First-principles data

## Fr2AgAuCl6(100) surface in I4/mmm, 7.2-Å-thick slab
PBEsol results
valence band maximum below the vacuum level: 6.32 eV

## Pt5NiAl9 in P3m1, neutral Al vacancy (site 4 of 9), supercell of 45 atoms
vdW-DF3-opt2 results
remark: doubtful
electronic density of states near the Fermi level (within about 0.4 eV): 0.249 states/eV per atom